1. Y2NbMnSi2 (P-4m2): DFT (r2SCAN) unscreened Drude plasma energy 2.18 eV, minimum unscreened ħω_p over polarizations 2.13 eV, lowest volume plasmon energy E$_{p}$ 15.95 eV, solar absorptance α$_{s}$ (opaque) 50 %, visible light transmittance of a 10 nm film 26 %, hyperbolic spectral bandwidth Δ(ħω) 0.00 eV
2. Cu4GaGe (Imma): DFT (r2SCAN) unscreened Drude plasma energy 5.65 eV, minimum unscreened ħω_p over polarizations 4.64 eV, lowest volume plasmon energy E$_{p}$ 15.55 eV, localised surface plasmon Q factor (−ε$_{1}$/ε$_{2}$) for 633 nm light 0.74, solar absorptance α$_{s}$ (opaque) 30 %, visible light transmittance of a 10 nm film 24 %
3. Zn$_{3}$PdMg (P2$_{1}$/m): DFT (r2SCAN) unscreened Drude plasma energy 5.04 eV, minimum unscreened ħω_p over polarizations 4.15 eV, lowest volume plasmon energy E$_{p}$ 11.94 eV, localised surface plasmon Q factor (−ε$_{1}$/ε$_{2}$) for 633 nm light 1.0, solar absorptance α$_{s}$ (opaque) 27 %, visible light transmittance of a 10 nm film 25 %
4. YFe6Sn6 (P6/mmm): DFT (r2SCAN) unscreened Drude plasma energy 2.31 eV, minimum unscreened ħω_p over polarizations 2.15 eV, lowest volume plasmon energy E$_{p}$ 15.60 eV, solar absorptance α$_{s}$ (opaque) 46 %, visible light transmittance of a 10 nm film 21 %, hyperbolic spectral bandwidth Δ(ħω) 0.00 eV
5. Mg$_{2}$BaGe$_{2}$ (P4/nmm): DFT (r2SCAN) unscreened Drude plasma energy 4.37 eV, minimum unscreened ħω_p over polarizations 0.68 eV, lowest volume plasmon energy E$_{p}$ 11.78 eV, solar absorptance α$_{s}$ (opaque) 50 %, visible light transmittance of a 10 nm film 32 %, hyperbolic spectral bandwidth Δ(ħω) 1.12 eV
6. Sn$_{4}$Cu$_{3}$NiSr$_{2}$ (P$\bar{4}$m2): DFT (r2SCAN) unscreened Drude plasma energy 5.10 eV, minimum unscreened ħω_p over polarizations 2.88 eV, lowest volume plasmon energy E$_{p}$ 12.31 eV, localised surface plasmon Q factor (−ε$_{1}$/ε$_{2}$) for 633 nm light 0.70, solar absorptance α$_{s}$ (opaque) 37 %, visible light transmittance of a 10 nm film 43 %
7. MgScB (R$\bar{3}$m): DFT (r2SCAN) unscreened Drude plasma energy 4.78 eV, minimum unscreened ħω_p over polarizations 2.81 eV, lowest volume plasmon energy E$_{p}$ 15.47 eV, localised surface plasmon Q factor (−ε$_{1}$/ε$_{2}$) for 633 nm light 0.40, solar absorptance α$_{s}$ (opaque) 34 %, visible light transmittance of a 10 nm film 29 %
8. La2NiSn3 (Pmm2): DFT (r2SCAN) unscreened Drude plasma energy 2.09 eV, lowest volume plasmon energy E$_{p}$ 12.88 eV, solar absorptance α$_{s}$ (opaque) 48 %, visible light transmittance of a 10 nm film 30 %, hyperbolic spectral bandwidth Δ(ħω) 0.00 eV, interband ε$_{2}$ averaged over 800–2500 nm 34
9. Ti3PtC (Cmcm): DFT (r2SCAN) unscreened Drude plasma energy 3.00 eV, minimum unscreened ħω_p over polarizations 1.76 eV, lowest volume plasmon energy E$_{p}$ 14.58 eV, localised surface plasmon Q factor (−ε$_{1}$/ε$_{2}$) for 633 nm light 0.05, solar absorptance α$_{s}$ (opaque) 43 %, visible light transmittance of a 10 nm film 27 %
10. GaZn$_{2}$Rh$_{4}$Fe (P4/mmm): DFT (r2SCAN) unscreened Drude plasma energy 5.05 eV, minimum unscreened ħω_p over polarizations 4.99 eV, lowest volume plasmon energy E$_{p}$ 16.51 eV, solar absorptance α$_{s}$ (opaque) 42 %, visible light transmittance of a 10 nm film 19 %, hyperbolic spectral bandwidth Δ(ħω) 0.00 eV
11. Sc4B3C4 (Cmmm): DFT (r2SCAN) unscreened Drude plasma energy 3.54 eV, minimum unscreened ħω_p over polarizations 2.47 eV, lowest volume plasmon energy E$_{p}$ 12.09 eV, solar absorptance α$_{s}$ (opaque) 58 %, visible light transmittance of a 10 nm film 43 %, hyperbolic spectral bandwidth Δ(ħω) 0.00 eV
12. BaZn4Sn12 (Im-3): DFT (r2SCAN) unscreened Drude plasma energy 3.76 eV, lowest volume plasmon energy E$_{p}$ 12.70 eV, localised surface plasmon Q factor (−ε$_{1}$/ε$_{2}$) for 633 nm light 0.48, solar absorptance α$_{s}$ (opaque) 27 %, visible light transmittance of a 10 nm film 16 %, interband ε$_{2}$ averaged over 800–2500 nm 79
13. AuRhHf$_{2}$ (P4/mmm): DFT (r2SCAN) unscreened Drude plasma energy 5.64 eV, minimum unscreened ħω_p over polarizations 3.80 eV, lowest volume plasmon energy E$_{p}$ 12.41 eV, localised surface plasmon Q factor (−ε$_{1}$/ε$_{2}$) for 633 nm light 1.0, solar absorptance α$_{s}$ (opaque) 36 %, visible light transmittance of a 10 nm film 50 %
14. YMg6Hf (Cmmm): DFT (r2SCAN) unscreened Drude plasma energy 3.50 eV, minimum unscreened ħω_p over polarizations 3.13 eV, lowest volume plasmon energy E$_{p}$ 11.89 eV, localised surface plasmon Q factor (−ε$_{1}$/ε$_{2}$) for 633 nm light 0.20, solar absorptance α$_{s}$ (opaque) 39 %, visible light transmittance of a 10 nm film 26 %
15. AlCu$_{4}$Zr$_{5}$ (P4/mmm): DFT (r2SCAN) unscreened Drude plasma energy 3.19 eV, minimum unscreened ħω_p over polarizations 3.05 eV, lowest volume plasmon energy E$_{p}$ 14.37 eV, localised surface plasmon Q factor (−ε$_{1}$/ε$_{2}$) for 633 nm light 0.12, solar absorptance α$_{s}$ (opaque) 42 %, visible light transmittance of a 10 nm film 27 %
16. V4AlSnC2 (P-6m2): DFT (r2SCAN) unscreened Drude plasma energy 3.72 eV, minimum unscreened ħω_p over polarizations 1.71 eV, lowest volume plasmon energy E$_{p}$ 18.03 eV, solar absorptance α$_{s}$ (opaque) 46 %, visible light transmittance of a 10 nm film 23 %, hyperbolic spectral bandwidth Δ(ħω) 0.00 eV